Task: estimate the r2SCAN+D3(BJ) result for Zr3S3Se2Te (Cm) (-4.5% (001) biaxial strain).
Answer: cell parameter a 18.61 angstrom, lattice parameter b 3.591 angstrom, c-axis lattice parameter 6.406 angstrom, mass density 5.091 g/cc, mean nearest-neighbor separation 2.587 angstrom and d_min(Se–first shell) 2.633 angstrom

Q: What does WC give for Fe2SmC2 (I4/mmm)?
A: The magnetization M is 1.07 μB per atom.

Task: estimate the SevenNet-l3i5+D3(BJ) (machine-learned potential) result for Al2CdO4 (P2_1/m).
Answer: lowest zone-centre optic mode frequency (negative when imaginary) 57.39 cm^-1

Task: estimate the r2SCAN result for NiCoCaSi2 (Imma).
Answer: ΔHf -0.60 eV per atom